## V₂Ru₅Ir (Amm2, no. 38)
r²SCAN+D3(BJ)-ATM results
formation energy: -0.20 eV/atom

## LaIr₂Ga₂ (I4/mmm, no. 139)
GGA-PBEsol results
formation energy: -0.70 eV/atom